DFT results

According to PBEsol, monoclinic (P21/c) HfO2 with Mg on 6.25% of the cation sites and compensating vacancies on 3.12% of the O sites (stress-free, one quasi-random Hf30Mg2O62 cell) (remark: not checked against measurements) has an ε_∞ (mean) of 4.80.

According to HSE06, polar Pca2₁ Hf0.5Zr0.5O2 containing Sr on 6.25% of cation sites together with compensating O-site vacancies on 3.12% of O sites (stress-free, one quasi-random Hf15Zr15Sr2O62 cell) (remark: not checked against measurements) has an ε_∞ (mean) of 4.44.

At the LDA level, HfO2 in the tetragonal P42/nmc structure with Nd replacing 18.8% of the cations, charge-balanced by vacancies on 4.69% of the O sites (stress-free, one quasi-random Hf26Nd6O61 cell) (remark: not checked against measurements; the tetragonal cell is distorted, and is tetragonal only on average; nearer to cubic than to tetragonal) shows an ε_∞ (mean) of 5.06.

According to r2SCAN+rVV10, polar Pca2₁ ZrO2 containing Ba on 3.12% of cation sites together with compensating O-site vacancies on 1.56% of O sites (stress-free, one quasi-random Zr31BaO63 cell) (remark: not checked against measurements) has an ε_∞ (mean) of 5.03.

At the r2SCAN level, polar Pca2₁ ZrO2 containing Dy on 6.25% of cation sites together with compensating O-site vacancies on 1.56% of O sites (stress-free, one quasi-random Zr30Dy2O63 cell) (remark: not checked against measurements) shows an ε_∞ (mean) of 4.96.

At the PBEsol level, Zn-doped monoclinic Hf0.5Zr0.5O2 (P21/c) with Zn on 3.12% of cation sites and charge-compensating vacancies on 1.56% of O sites (stress-free, one quasi-random Zr16Hf15ZnO63 cell) (remark: not checked against measurements) shows an ε_∞ (mean) of 5.09.

According to PBEsol, tetragonal (P42/nmc) ZrO2 with In on 6.25% of the cation sites and Nb on 6.25% of the cation sites (stress-free, one quasi-random Zr28In2Nb2O64 cell) (remark: not checked against measurements) has an ε_∞ (mean) of 5.62.

According to LDA, Hf0.5Zr0.5O2 in the tetragonal P42/nmc structure with Ca replacing 3.12% of the cations, charge-balanced by vacancies on 1.56% of the O sites (clamped to the polar phase's (111) plane at -3% biaxial strain, in its own lowest orientation, one quasi-random Zr16Hf15CaO63 cell) (remark: not checked against measurements; the tetragonal cell is distorted, and is tetragonal only on average) has an ε_∞ (mean) of 5.12.

At the r2SCAN level, the polar Pca2₁ phase of ZrO2 with 6.25 cat.% Sc and 3.12 cat.% Mo (stress-free, one quasi-random Zr29Sc2MoO64 cell) (remark: not checked against measurements) shows an ε_∞ (mean) of 5.12.

According to r2SCAN+rVV10, tetragonal (P42/nmc) HfO2 with Si on 3.12% of the cation sites and uncompensated vacancies on 1.56% of the O sites (stress-free, one quasi-random Hf31SiO63 cell) (remark: not checked against measurements; the cell is held, and may deform if free) has an ε_∞ (mean) of 4.87.

According to r2SCAN+rVV10, HfO2 in the tetragonal P42/nmc structure with Yb replacing 6.25% of the cations, charge-balanced by vacancies on 1.56% of the O sites (stress-free, one quasi-random Hf30Yb2O63 cell) (remark: not checked against measurements) has an ε_∞ (mean) of 4.72.

At the HSE06 level, ZrO2 in the tetragonal P42/nmc structure with Er replacing 6.25% of the cations, charge-balanced by vacancies on 1.56% of the O sites (stress-free, one quasi-random Zr30Er2O63 cell) (remark: not checked against measurements) shows an ε_∞ (mean) of 4.68.

At the r2SCAN+rVV10 level, Sc-Ta co-doped m-HfO2 (P21/c), 3.12 cat% Sc and 3.12 cat% Ta (stress-free, one quasi-random Hf30ScTaO64 cell) (remark: not checked against measurements) shows an ε_∞ (mean) of 4.61.

At the HSE06 level, tetragonal (P42/nmc) ZrO2 co-doped with 3.12 at.% Gd and 3.12 at.% Ta (cation basis) (stress-free, one quasi-random Zr30GdTaO64 cell) (remark: not checked against measurements) shows an ε_∞ (mean) of 4.73.

At the r2SCAN+rVV10 level, HfO2 in the tetragonal P42/nmc structure with Tm replacing 12.5% of the cations, charge-balanced by vacancies on 3.12% of the O sites (stress-free, one quasi-random Hf28Tm4O62 cell) (remark: not checked against measurements; the tetragonal cell is distorted, and is tetragonal only on average; the cell is held, and may deform if free; the atoms moved further after the cell was relaxed, which leaves some stress; nearer to cubic than to tetragonal) shows an ε_∞ (mean) of 4.65.

According to r2SCAN, tetragonal Hf0.5Zr0.5O2 in P42/nmc with Ge at 3.12% of the cation sites and uncompensated O vacancies at 3.12% of the O sites (stress-free, one quasi-random Zr16Hf15GeO62 cell) (remark: not checked against measurements; the tetragonal cell is distorted, and is tetragonal only on average) has an ε_∞ (mean) of 5.23.